At the dielectric-dependent PBE0 level, a-Hf0.9Si0.1O2 in contact with Ga2AsP (remark: a learned potential made the glass; this method failed its lab check) shows a theoretical dielectric film band gap (Eg) of 6.479 eV. At the dielectric-dependent PBE0 level, a-Si2Ta2O9 in contact with gallium nitride (remark: a learned potential made the glass) shows a theoretical dielectric film band gap (Eg) of 6.757 eV.